DFT results

As measured, PbI2 (P-3m1) has a formation enthalpy of -175.48 kJ/mol (298 K). We ran r2SCAN+rVV10 on PbI2 (P21/c, #14) and found that its formation energy is -0.71 eV/atom.
We ran r2SCAN on YInO3 (R-3) and found that its formation energy is -2.81 eV/atom.
We ran r2SCAN on SrBO2(ClO2) (Cm, #8) and found that its formation energy is -1.70 eV/atom.
We ran r2SCAN on NaLuPd6B2 (Fm-3m, #225) and found that its formation energy is -0.46 eV/atom.
We ran r2SCAN+rVV10 on Ta7B4C4 (Immm) and found that its formation energy is -0.79 eV/atom.
We ran PBEsol on CoTi2S4 (Fd-3m, #227) and found that its formation energy is -1.16 eV/atom.
When Hf2Pb (I4/mmm) is calculated with PBEsol, the formation energy is -0.05 eV/atom.
We ran r2SCAN on CaYPS (P4/mmm, #123) and found that its formation energy is -2.11 eV/atom.
We ran r2SCAN+rVV10 on CdP2 (I4122, #98) and found that its formation energy is -0.17 eV/atom.
We ran r2SCAN+rVV10 on NaTaKr2Cl6 (Fm-3m, #225) and found that its formation energy is -1.41 eV/atom.
When KNb5O13 (Pbcm) is calculated with r2SCAN, the formation energy is -2.88 eV/atom.
When WMoSe4 (Pmm2, #25) is calculated with r2SCAN+D4, the formation energy is -0.67 eV/atom.
We ran r2SCAN on ThPd5 (C2/m, #12) and found that its formation energy is -0.65 eV/atom.
When MgRh6As4 (R-3m, #166) is calculated with r2SCAN, the formation energy is -0.37 eV/atom.
When Ag2BrCl (R-3m, #166) is calculated with vdW-DF-cx, the formation energy is -0.38 eV/atom.
We ran r2SCAN+rVV10 on K2Ga2As2O7 (P-31c, #163) and found that its formation energy is -1.80 eV/atom.
We ran r2SCAN on CaMg4PbGe2 (P4/mmm) and found that its formation energy is -0.33 eV/atom.
When FePS (P21/c, #14) is calculated with r2SCAN, the formation energy is -0.38 eV/atom.
We ran r2SCAN on Ti2NiB2 (Cmmm) and found that its formation energy is -0.81 eV/atom.
We ran r2SCAN+rVV10 on HgAs2O6 (P-31m, #162) and found that its formation energy is -1.21 eV/atom.
We ran r2SCAN+rVV10 on Pb3I2Br4 (P-3m1) and found that its formation energy is -0.92 eV/atom.
When CaTi3N4 (C2/m, #12) is calculated with r2SCAN, the formation energy is -1.73 eV/atom.
We ran PBEsol on ScV4C5 (R-3m) and found that its formation energy is -0.52 eV/atom.
When PdGeS (Pca21, #29) is calculated with r2SCAN+rVV10, the formation energy is -0.51 eV/atom.